| Formula | Method | Entropy of reaction at 298 K and 1 bar [J/(mol K)] | Zero-point energy difference (products minus reactants) [kJ mol⁻¹] |
|---|---|---|---|
| the gas-phase ligand exchange Si(CH3)4 + AlH3 → SiH(CH3)3 + AlH2(CH3) | ωB97X-D3(BJ) | 39.6 | 2.6 |